## CuInZrTe4 in P4/nmm
r²SCAN+rVV10 results
magnetic moment: 0.00 Bohr magnetons per atom

## Y2ZrN2S2 in P21/m
r²SCAN+rVV10 results
formation energy: -2.17 eV atom⁻¹

## YMn2Co in Cmcm
DFT (r2SCAN) results
crystallographic density Dx: 5.70 g/cc
energy relative to the most stable decomposition products: 178 meV per atom
crystal binding energy relative to isolated atoms: 3.82 eV atom⁻¹
density of states at the Fermi level: 0.58 per eV per atom

## ZrNb3Fe8 in I-42d
r²SCAN+DMFT at 600 K with a fixed double counting results
smaller of the magnetic-ion shares of the valence and conduction band edge states in DMFT, taken as 0 when no gap exists or a wide band sets it: 0.00 %

## Li2HfTeO6 in R3
r²SCAN+rVV10 results
mean atomic volume: 11.2 Å^3/atom

## In4As2Se3 in P-6m2
r²SCAN+rVV10 results
magnetic moment: 0.00 Bohr magnetons per atom

## divanadium phosphide in P-62m
DFT (r2SCAN) results
crystallographic density Dx: 5.90 g/cc
energy relative to the most stable decomposition products: 25 meV per atom
crystal binding energy relative to isolated atoms: 5.09 eV atom⁻¹
density of states at the Fermi level: 0.35 per eV per atom

## Gd2NbO5 in Cm
DFT (r2SCAN) results
mean atomic volume: 14.2 Å^3/atom